We ran r2SCAN meta-GGA on the (010) surface plane of TiZrSiGe (space group Pm, #6) (9.2 Å slab) and found that its mean distance to the nearest neighbour is 2.554 Å, its distance between the film's outermost nuclei is 7.718 Å and its shortest distance between two atoms is 2.457 Å.

When the (110) surface plane of rocksalt NpTe (4.3 Å slab) is calculated with HSE06 hybrid DFT, the magnetic moment is 2.50 μB per atom.

We ran r2SCAN+SOC on a neutral Mo vacancy (8-fold site) in Ta4Mo3Ir (space group Pmmm) (32-atom cell) and found that its density of states within about 0.4 eV of the Fermi level is 0.577 states/eV per atom.

We ran DFT (PBEsol) on GaInCa₂PN (space group Imm2, #44) and found that its density of states within about 0.4 eV of the Fermi level is 0.202 states/eV per atom and its energy of mixing from Ca2InGaN2 and Ca2InGaP2 in the P4mm structure is 89.88 meV/atom.

When a neutral vanadium vacancy defect (Va_V) in VGe₂ (space group I4/mmm, #139) (27-atom simulation cell) is calculated with v2-sregTM, the density of states within about 0.4 eV of the Fermi level is 0.608 states/eV per atom.

When the (100) surface plane of orthorhombic AlAgO₂ (8.0 Å slab) is calculated with DFT-LDA, the ionization energy is 5.75 eV.

We ran DFT (PBEsol) on the (110) surface plane of cubic K₂GeF₆ (8.7 Å slab) and found that its surface energy is 0.16 J/m².

We ran GAM on ZrAg₃NaS₄ (space group P4̄3m, #215) and found that its formation energy is -0.61 eV per atom.

When a neutral Nb-on-Mn antisite (site 1 of 4) in Nb3Mn8Ir (space group P3m1) (36-atom cell) is calculated with r2SCAN meta-GGA, the density of states within about 0.4 eV of the Fermi level is 1.145 states/eV per atom.

We ran HSE06 hybrid DFT on the (010) surface of Mn2TiS4 (space group Cm) (6.4 Å film) (remark: doubtful: it includes the strain energy of another functional's geometry) and found that its surface energy is -0.02 J/m².

We ran HSE06 hybrid DFT on In-site Mn (Mn_In) in wolframite-type VInO₄ (space group P2/c, #13) (on 1 of 4 sublattice sites) (remark: doubtful: two programs disagree under PBEsol) and found that its substitution energy is -0.11 eV.

When a neutral Al vacancy in ScInAl (space group P-6m2) (36-atom cell) is calculated with TM, the density of states within about 0.4 eV of the Fermi level is 0.481 states/eV per atom.

When AgAu₂ (space group Pnma, #62) is calculated with HSE06 hybrid DFT, the density of states within about 0.4 eV of the Fermi level is 0.230 states/eV per atom.

We ran DFT (PBEsol) on Mg4La2PtAg (space group Amm2) and found that its volume is 23.6 Å³ per atom.

We ran BEEF-vdW on the (110) surface plane of cubic GaFeMn₂ (6.0 Å slab) (remark: doubtful) and found that its magnetic moment is 1.31 μB per atom.

We ran optB88-vdW on Ni₅O₈ (space group C2/m, #12) (remark: not the ground state; doubtful: the moment doesn't fit the electron count, so bands are partly filled on this k-mesh) and found that its largest spin moment on one atom is 1.305 μB.

We ran HSE06 hybrid DFT on SnPt₂Zr₂Si (space group R3m, #160) and found that its calculated band gap is 1.45 eV.

When Ga₃RuZr₂ (space group P6₃/mmc, #194) is calculated with r2SCAN+SOC, the density of states within about 0.4 eV of the Fermi level is 0.655 states/eV per atom.

We ran r2SCAN+D4+SOC on the (101̄0) surface plane of AuYbSb (space group P6₃mc, #186) (12.1 Å slab) (remark: doubtful) and found that its work function is 4.26 eV.

We ran r2SCAN+D3(BJ) on a sheet of ZrSe2Cl2 (space group C2/m) (2 layers) and found that its electron affinity is 4.50 eV.

When the (001) surface plane of W₅V₄ (space group C2/m, #12) (19.5 Å slab) is calculated with HSE06 hybrid DFT, the work function is 3.47 eV.

We ran r2SCAN+D3(BJ) on Se-site Te (Te_Se) (next to 2 Al and 1 As) in AlAsSe₃ (space group C2/m, #12) (on 1 of 18 sublattice sites) and found that its substitution energy is 0.79 eV.

When GdSr₂O₄ (space group Pbam, #55) is calculated with DFT (PBEsol), the formation energy is -2.84 eV per atom.

We ran HSE06 hybrid DFT on Sn substituting for In (site 2 of 6) in In6NP4As (space group P3m1) (1 in 18) and found that its calculated gap between filled and empty levels is 0.000 eV.

When Sc-site Ti (Ti_Sc) in In₃Sc₂La (space group P4/mmm, #123) (on 1 of 8 sublattice sites) is calculated with r2SCAN meta-GGA, the density of states within about 0.4 eV of the Fermi level is 0.800 states/eV per atom.

When As-site Ge (Ge_As) (site 4 of 6) in Al₄InBAs₆ (space group P3m1, #156) (on 1 of 24 sublattice sites) is calculated with PBE0-1/3, the calculated widest gap near the Fermi level is 0.387 eV and the calculated gap between filled and empty levels is 0.000 eV.

We ran DFT (PBEsol) on a (010)-oriented slab of In₅Ge (approximately 8 Å thick, with Al on the outermost In sites) and found that its mean distance to the nearest neighbour is 2.974 Å, its height between the outermost atoms is 4.963 Å and its distance from a replaced site to the nearest atom of the rest of the film is 2.941 Å.

When Zn₇Ir₃ (space group C2/m, #12) is calculated with DFT (PBEsol), the bulk modulus is 179 GPa.

When Ni₃Pt₅ (space group P4/mmm, #123) is calculated with PET-OMat-S (machine-learned potential), the shear modulus (Hill average) is 79.04 GPa, the Young's modulus (Hill average) is 211.8 GPa, the elastic constant C11 is 354.6 GPa, the elastic constant C12 is 149.7 GPa, the elastic constant C13 is 181.4 GPa and the elastic constant C33 is 260.6 GPa.

We ran r2SCAN meta-GGA on As-site Mo (Mo_As) in PtBaAs₂O₈ (space group P3̄, #147) (on 1 of 6 sublattice sites) and found that its net spin moment of the cell is 0.999 μB and its largest spin moment on one atom is 0.259 μB.

We ran HSE06 hybrid DFT on In₅P₄Sb (space group Cm, #8) and found that its volume is 27.3 Å³ per atom.

When Mn-site Ga (Ga_Mn) in tetragonal MnKF₃ (space group I4/mcm, #140) (on 1 of 8 sublattice sites) is calculated with HSE06 hybrid DFT (remark: doubtful), the calculated widest gap near the Fermi level is 2.003 eV.